Computed values

cubic VPtSi [#216]
functional: MACE-MPA-0 (machine-learned potential)
bulk modulus: 189 GPa

TiVSi4 [Amm2]
functional: DFT-PBE
E_form: -0.42 eV atom⁻¹

hexagonal Pd6ZnBBi [#174]
functional: SevenNet-l3i5 (machine-learned potential)
remark: without LO-TO splitting
maximum zone-center phonon frequency (no LO-TO splitting): 425 1/cm

trigonal CuInNF [#156]
functional: WC
E_form: -0.54 eV atom⁻¹

orthorhombic In3Ga2P3As2 [#44]
functional: DFT-PBEsol
a-axis lattice constant: 4.077 Å
b lattice parameter: 4.088 Å
unit-cell parameter c: 29.04 Å
crystal density: 4.988 g cm⁻³
mean distance to the closest neighbouring atom: 2.474 Å

Cs2Pb2Cl3I3 [P-4m2], at 3 GPa
functional: DFT-PBE
relative volume change: -12.37 %

trigonal ReRu [#156], +1.5% biaxial strain in the (0001) plane
functional: DFT-PBEsol
a-axis lattice constant: 2.767 Å
unit-cell parameter c: 21.46 Å
crystal density: 16.77 g cm⁻³
mean distance to the closest neighbouring atom: 2.659 Å
minimum first-shell coordination distance d_min of Re: 2.637 Å
maximum distance from Re to its first-shell neighbors: 2.767 Å

BiSbSe3, sheet
functional: DFT-PBEsol
remark: doubtful
electron affinity: 5.06 eV

orthorhombic Fe4Co [#69], -2% uniaxial strain along [010]
functional: DFT-PBE
a-axis lattice constant: 2.868 Å
b lattice parameter: 3.939 Å
unit-cell parameter c: 20.16 Å
crystal density: 8.235 g cm⁻³
mean distance to the closest neighbouring atom: 2.436 Å
minimum first-shell coordination distance d_min of Co: 2.436 Å

monoclinic Ag2In2SSe3 [#5], -2.25% uniaxial strain along [100]
functional: r²SCAN+D4
calculated bandgap: 0.47 eV

Cd5Se2Te3 [Cm]
functional: WC
calculated bandgap: 0.46 eV
experiment: CdSe0.4Te0.6 (alloy): band gap 1.32 eV (minimum of gap versus composition)

rhombohedral LaTaP2I2 [#166]
functional: DFT-PBE
E_form: -0.29 eV atom⁻¹